Calculated properties

* a-InGaZnO4 surface with an areal OH density of 6.9 × 10¹⁴ cm⁻², reaction OH* + aniline → NHPh* + H2O (surface group's replacement), A_cell = 1.16 nm²: r2SCAN+rVV10 (remark: one patch of a glass that a learned potential made) ΔZPE (adsorbed reactants → transition state) -0.04 eV, ΔZPE (separated reactants → transition state) 0.05 eV, ΔE_ZPE for reactant adsorption before reaction 0.08 eV
* amorphous HfO2 with 6.7 F/nm², ligand transfer F* + B(CH3)3 → CH3* + BF(CH3)2, which hands CH3 to a top Hf atom (originally bonded to 5 F and 1 O), 1.19 nm² slab cell: r2SCAN+rVV10 (remark: one patch of a glass that a learned potential made; the surface is metastable, as it has a lower form) ΔZPE of activation from the adsorbed state -0.04 eV, ΔZPE of the transition state relative to the separated reactants 0.05 eV, zero-point vibrational energy correction to the adsorption energy before reaction 0.09 eV, ΔE_ZPE for the reaction, from isolated reactants to isolated products -0.02 eV
* α-cristobalite SiO2(101) bearing 2.4 OSiMe3 groups and 2.4 OH groups per nm², reaction O-H* + WF6 → O-WF5* + HF (first ligand exchange), A_cell = 1.63 nm²: r2SCAN+rVV10 ΔZPE (adsorbed reactants → transition state) -0.06 eV, ΔZPE (separated reactants → transition state) -0.04 eV, ΔE_ZPE for reactant adsorption before reaction 0.02 eV, ZPE(separated products) − ZPE(separated reactants) -0.07 eV
* bare Ti(0001), reaction AlMe3 → AlMe2* + Me* (dissociative adsorption), 1.19 nm² cell: r2SCAN+rVV10 (remark: r2SCAN+rVV10's magnetism here may be an artefact) zero-point vibrational energy (ZPVE) correction to the barrier height, measured from the adsorbed state 0.01 eV, ZPE(TS) − ZPE(separated reactants) -0.13 eV, ΔE_ZPE of adsorption, prior to reaction -0.14 eV
* otherwise Cl-terminated Ge(001)-(2×1), reaction F* + H* → HF(g) (recombinative desorption) at the two atoms of one dimer (Ge-F and Sn-H), in-plane supercell area 2.56 nm²: r2SCAN+rVV10 change in activation barrier due to zero-point energy -0.07 eV, ZPE correction to the reaction energy, with separated products as the final state 0.01 eV
* (0001) face of β-Si3N4 bearing 6.0 NH2 and 6.0 NH per 100 Å², reaction Al-N-H* + TaCl5 → Al-N-TaCl4* + HCl (next cycle's ligand exchange; following N-H* + AlMe3 → N-AlMe2* + CH4 and then N-AlMe2* + NH3 → N-AlMe(NH2)* + CH4 and then N-AlMe(NH2)* + NH3 → N-Al(NH2)2* + CH4; the grafted Al is bonded to one N and two NH2 of the surface), A_cell = 1.50 nm²: r2SCAN+rVV10 (remark: other bonds change too) ΔZPE (adsorbed reactants → transition state) -0.22 eV
* (2×1)-reconstructed Ge(100) surface with each dimer atom capped by a single Br, etch step (*Ge)2GeBr2 + H2O(g) → (*Ge)GeBr2(OH) + *GeH (H2O breaking the Ge-Ge back bond; once the site has reacted with 1 Br2), A_cell = 1.28 nm²: r2SCAN+rVV10 (remark: includes the strain of a crowded layer; one ligand starts as a bridge to another atom; other bonds change too; the saddle covers only a later part of the step) ZPE correction to Ea (adsorbed state → TS) -0.14 eV, ΔZPE (separated reactants → TS) -0.07 eV
* H-covered Si0.25Ge0.75(001)-2×1, strained to the lattice of Si (−3.0%), reaction H* + H* → H2(g) (recombinative desorption) at neighbouring atoms of two dimers in one row (Si-H and Si-H), A_cell = 2.36 nm²: r2SCAN+rVV10 (remark: one random arrangement of the alloy) ΔE_ZPE for the activation barrier -0.10 eV, ZPE correction to the reaction energy, to the separated products -0.16 eV